With LDA, we obtain for epsilon-Cu3Sn (Pmmn, orthorhombic) a D(E) averaged from about 0.2 eV below to about 0.2 eV above EF of 0.266 states/eV per atom.
With LDA, we obtain for Fe2O3 (R-3c, rhombohedral) a D(E) averaged from about 0.2 eV below to about 0.2 eV above EF of 0.826 states/eV per atom, a spin polarisation near the Fermi level of -96.91 % and a maximum local spin moment of 0.867 μ_B. In experiments on it, the ordered moment is 5 μB (α, corundum, for Fe, approximate, neutron diffraction).
Calculations on TiNbRu2(110) (Fm-3m, cubic) (film 8.7 angstroms in thickness) with WC (remark: doubtful) yield a D(E) averaged from about 0.2 eV below to about 0.2 eV above EF of 0.699 states/eV per atom.
Calculations on a film, in (0001) orientation, of Mg3Sn (thickness ≈ 10 Å, Cd substituted for the outermost Mg) with GGA-PBEsol yield a D(E) averaged from about 0.2 eV below to about 0.2 eV above EF of 0.382 states/eV per atom.
With r²SCAN, we obtain for the (100) surface of SrCu2Sb2 (P4/nmm) (9.0 Å film) a D(E) averaged from about 0.2 eV below to about 0.2 eV above EF of 0.420 states/eV per atom.
Calculations on NbGeSb(100) (P4/nmm, tetragonal) (film 7.4 angstroms in thickness) with GGA-PBEsol yield a D(E) averaged from about 0.2 eV below to about 0.2 eV above EF of 0.803 states/eV per atom.
Calculations on MnAs (Pnma, orthorhombic) with GGA-PBEsol yield a D(E) averaged from about 0.2 eV below to about 0.2 eV above EF of 0.552 states/eV per atom, a spin polarisation near the Fermi level of -35.91 % and a maximum local spin moment of 1.677 μ_B. Experiment gives MnAs (NiAs type, P63/mmc) an ordered moment of 2.7 μB (powder, for Mn, 293 K, magnetic form factor extrapolated to zero scattering vector, neutron diffraction).
With RPBE, we obtain for bcc Fe(111) (Im-3m, cubic) (film 4.0 angstroms in thickness) a D(E) averaged from about 0.2 eV below to about 0.2 eV above EF of 1.151 states/eV per atom, a spin polarisation near the Fermi level of -7.98 % and a maximum local spin moment of 2.791 μ_B.
Calculations on Ru5Rh2(100) (C2/m, monoclinic) (film 8.8 angstroms in thickness) with rev-vdW-DF2 yield a D(E) averaged from about 0.2 eV below to about 0.2 eV above EF of 1.287 states/eV per atom.
With GGA-PBEsol, we obtain for the (110) surface of FeCoNi2 (Pmmm) (8.0 Å film) a D(E) averaged from about 0.2 eV below to about 0.2 eV above EF of 0.925 states/eV per atom, a spin polarisation near the Fermi level of -66.59 % and a maximum local spin moment of 2.786 μ_B.
With r²SCAN, we obtain for the (100) surface of TiGeSi (C2/c) (4.2 Å film) a D(E) averaged from about 0.2 eV below to about 0.2 eV above EF of 0.527 states/eV per atom.
Calculations on TiMoN2(10-10) (P-3m1, trigonal) (film 7.4 angstroms in thickness) with r2SCAN+SOC yield a D(E) averaged from about 0.2 eV below to about 0.2 eV above EF of 0.565 states/eV per atom.
Calculations on GaAl(100) (Aem2, orthorhombic) (film 4.6 angstroms in thickness) with GGA-PBE yield a D(E) averaged from about 0.2 eV below to about 0.2 eV above EF of 0.493 states/eV per atom.
With GGA-PBE, we obtain for ScGe(001) (Cmcm, orthorhombic) (film 5.6 angstroms in thickness) a D(E) averaged from about 0.2 eV below to about 0.2 eV above EF of 1.050 states/eV per atom.
With PBE+D3(BJ), we obtain for a 2D sheet of TiSnSSe3 (Pm, monoclinic) (number of layers: 3) a D(E) averaged from about 0.2 eV below to about 0.2 eV above EF of 0.224 states/eV per atom.
With GGA-PBE, we obtain for WGeSi (I4mm) a D(E) averaged from about 0.2 eV below to about 0.2 eV above EF of 0.158 states/eV per atom and a mean Fermi speed of 4.955 10⁵ m/s.